With r²SCAN, we obtain for trigonal intermetallic AuCuSnBi in P3m1, No. 156 (remark: doubtful) a Fermi-surface average of vF of 8.434 10⁵ m/s.
Calculations on trigonal titanium niobium aluminum carbide TiNb3Al2C2 in P-3m1, No. 164 ((0001) plane strained biaxially by +1%) with optB88-vdW yield a calculated energy gap of 0.00 eV.
With rSCAN, we obtain for monoclinic ordered Hf0.5Zr0.25Ti0.25N in Cm, No. 8 ((001) plane strained biaxially by +3%) a density of states within about 0.2 eV of the Fermi energy of 0.360 states/eV per atom.
With GLLB-SC, we obtain for wurtzite aluminum antimonide a direction-averaged hole mass mh (harmonic mean) of 0.263 m₀. As measured, AlSb (F-43m) has a hole mass of 0.4 m_e.
Calculations on alpha-gallium oxide in R-3c, No. 167 with PBE yield a calculated energy gap of 2.75 eV. In experiments on it, the band gap is 5.1 eV (α, corundum).
Calculations on HfSnSSe3 in P3m1 (-3% biaxial strain in the (0001) plane) with HSE06@PBE yield a calculated energy gap of 0.83 eV.
Calculations on LiPb in Fdd2 with PBEsol yield a density of states within about 0.4 eV of the Fermi energy of 0.336 states/eV per atom.
With PBE, we obtain for tetragonal Ta3GeO8 in I-42m, No. 121 a volume per atom of 11.6 Å3/atom.
With r²SCAN, we obtain for MgHgSe2 in R3m a volume per atom of 27.9 Å3/atom.
With LDA, we obtain for ZrPt2Si3 in Pmc21 a formation enthalpy of -0.74 eV per atom.
With MACE-MPA-0 (machine-learned potential), we obtain for trigonal ordered Ge0.75Sn0.25 in P3m1, No. 156 a lowest zone-centre optic mode frequency (negative when imaginary) of 42.10 1/cm.
Calculations on hexagonal intermetallic NiCu in P-6m2, No. 187 with LDA (remark: doubtful) yield a density of states within about 0.2 eV of the Fermi energy of 0.779 states/eV per atom.
Calculations on cubic ordered Ba0.5Ca0.5NbO3 in Fm-3m, No. 225 with vdW-DF-cx yield a ν (Hill average) of 0.291, a speed of sound (longitudinal, polycrystalline) of 7.332 km s⁻¹, a polycrystalline shear wave velocity of 3.979 km s⁻¹ and a Debye temperature from elastic constants of 558.4 K.
Calculations on 1T-tantalum disulfide (under uniaxial strain of +1% in the [1-100] direction) with LDA yield a density of states within about 0.2 eV of the Fermi energy of 0.487 states/eV per atom, a Fermi-surface average of vF of 5.414 10⁵ m/s, an E_strain of 1.107 meV atom⁻¹ and an applied uniaxial stress (σ > 0 for tension) of 1.753 GPa.
With PBEsol, we obtain for ilmenite-type magnesium metastannate ((0001) plane strained biaxially by -1.5%) an a-axis lattice constant of 5.200 Å, a lattice constant c of 14.26 Å, a ρ of 5.700 g/cm3, an average nearest-neighbor distance ⟨dNN⟩ of 2.030 Å, a d_min(O–first shell) of 2.028 Å and a longest O bond length in the first coordination shell of 2.171 Å. When unstrained MgSnO3 (rhombohedral, R-3) is measured, a = 5.234 Å.
Calculations on rock-salt vanadium monoxide in Fm-3m, No. 225 with PBEsol yield a density of states within about 0.2 eV of the Fermi energy of 1.145 states/eV per atom and a Fermi-surface average of vF of 4.472 10⁵ m/s.